First-principles data

formula & symmetry & theory & shear modulus of elasticity [GPa] & E [GPa] \\
\hline
trigonal NbV7Te8 & P-3m1, #164 & r2SCAN+rVV10 & 47 & 115 \\
tetragonal Y2FeRuC2 & P42/mcm, #132 & DFT-PBEsol & 69 & 178 \\
cubic WRu27Si26 & Pm-3m, #221 & DFT-r2SCAN & 131 & 340 \\
KMn2P2 & I4/mmm & DFT-r2SCAN & 26 & 60 \\
orthorhombic Zr2Cr4Si5 & Ibam, #72 & DFT-r2SCAN & 110 & 254 \\
MgFe3Ni4Sb4 & P-43m & DFT-r2SCAN & 48 & 128 \\
triclinic WO3 & P-1 & DFT-r2SCAN & 43 & 97 \\
trigonal Ca4Y2Mn3Al9 & P-3m1, #164 & DFT-r2SCAN & 49 & 116 \\
cubic Gd3Sc5O12 & Ia-3d, #230 & DFT-r2SCAN & 65 & 171 \\
triclinic Fe2O(SO4)2·8H2O & P-1, #2 & r2SCAN+U & 8 & 20 \\
monoclinic Li2AgSiO4 & C2/c, #15 & DFT-r2SCAN & 45 & 117 \\
trigonal LiSr2HgSnBi & P3m1, #156 & DFT-r2SCAN & 26 & 62 \\
cubic MgCo2S4 & Fd-3m, #227 & DFT-r2SCAN & 46.9 & 123 \\
cubic RaTiF6 & F-43m, #216 & DFT-PBEsol & 5 & 14 \\
Fe2MoO6 & C222 & r2SCAN+U & 67 & 171 \\
Co4MnO5 & Imm2 & r2SCAN+U & 34 & 94 \\